crystal & space group & case & functional & remark & top zone-centre optical mode [cm-1] & observed \\
\hline
CoPt$_{2}$Pd$_{2}$ & I4/mmm & - & EAM (force field) & without LO-TO splitting & 242 & - \\
CdAl$_{2}$O$_{4}$ (cadmium aluminum oxide) & R3m & - & PBEsol & without LO-TO splitting & 781 & - \\
V3Re4Si & Pmmm & - & MACE-MPA-0 (machine-learned potential) & without LO-TO splitting & 293 & - \\
Pt$_{4}$Ni$_{4}$Ga & I4/mmm & - & PBEsol & without LO-TO splitting & 253 & - \\
Ga$_{2}$TeSe & P6$_{3}$mc & -1.6% equibiaxial strain in (0001) & rev-vdW-DF2 & without LO-TO splitting & 288 & - \\
NaLi2AcBi2 & P-3m1 & - & PBEsol & without LO-TO splitting & 320 & - \\
Zr$_{2}$FeN & P6$_{3}$/mmc & - & r2SCAN & doubtful; without LO-TO splitting & 463 & - \\
MnTaMoIr & F-43m & - & PBEsol & without LO-TO splitting & 199 & - \\
CsPCl$_{6}$ & F-43m & - & PET-OMat-S (machine-learned potential) & without LO-TO splitting & 417 & - \\
HgCoS$_{2}$ & R-3m & - & LDA & without LO-TO splitting & 407 & - \\
Nb$_{8}$Ru$_{3}$Zn & P4/mmm & - & r2SCAN & without LO-TO splitting & 258 & - \\
TiO$_{2}$ (titanium(IV) oxide) & P6$_{3}$/mmc & at 4 gigapascals & PBEsol & without LO-TO splitting & 1062 & TiO2 (rutile, P42/mnm) at ambient pressure: highest zone-centre phonon 826 cm⁻¹ (single crystal, B2g mode) \\
SrIr$_{3}$In$_{2}$ & P6/mmm & - & SevenNet-0 (machine-learned potential) & without LO-TO splitting & 161 & - \\
AlGaN$_{2}$ & P3m1 & [0001] axis strained uniaxially by -1.2% & PBEsol & without LO-TO splitting & 710 & - \\
LiMgPdPb & F-43m & - & r2SCAN & without LO-TO splitting & 315 & - \\
Mg$_{2}$CuAlSe$_{4}$ & I-42m & - & vdW-DF & without LO-TO splitting & 331 & - \\
RuCuAl$_{3}$ & I4mm & - & PET-OMat-S (machine-learned potential) & without LO-TO splitting & 408 & - \\
MnGeCl$_{4}$ & C2/m & - & rVV10 & without LO-TO splitting & 228 & - \\
YTa$_{7}$O$_{19}$ (yttrium heptatantalate) & P-6c2 & +1% equibiaxial strain in (0001) & r2SCAN & without LO-TO splitting & 989 & - \\
Cd$_{4}$IrAuIn$_{2}$ & P-6m2 & - & PET-MAD-S 1.6 (machine-learned potential) & without LO-TO splitting & 172 & - \\
NbNiMo$_{4}$ & Cmmm & - & HSE06 & without LO-TO splitting & 256 & - \\
Ba$_{2}$CdBi$_{2}$ & Cmc2$_{1}$ & - & PET-OMat-S (machine-learned potential) & without LO-TO splitting & 107 & - \\
IrAuS$_{4}$ & P2/m & - & PBEsol & without LO-TO splitting & 435 & - \\
MgCdGe & F-43m & - & PET-OMAD-S (machine-learned potential) & without LO-TO splitting & 205 & - \\
NbW$_{3}$S$_{7}$Se & P3m1 & - & GFN1-xTB (tight binding) & without LO-TO splitting & 448 & - \\
NaSbO$_{2}$ (sodium metaantimonite) & C2/c & - & PBEsol & without LO-TO splitting & 581 & - \\
GaGeBi$_{2}$ & Fm-3m & - & SevenNet-l3i5 (machine-learned potential) & without LO-TO splitting & 78 & - \\
C$_{30}$H$_{36}$Br$_{2}$N$_{2}$O$_{4}$ & P-1 & at 0.5 gigapascals & rVV10 & doubtful: the cell isn't fully relaxed; without LO-TO splitting & 3126 & - \\
Co$_{2}$NiPd$_{3}$ & P3m1 & - & EAM (force field) & without LO-TO splitting & 277 & - \\
SbO$_{2}$IF$_{8}$ & P2$_{1}$/c & at 6 gigapascals & PET-MAD-S 1.6+D3(BJ) (machine-learned potential) & without LO-TO splitting & 861 & - \\
C$_{22}$H$_{19}$NOSe & P1 & at 1 gigapascals & MACE-MPA-0+D3(BJ) (machine-learned potential) & without LO-TO splitting & 3173 & - \\
SnSiO$_{4}$ & Cmmm & - & PBEsol & without LO-TO splitting & 826 & - \\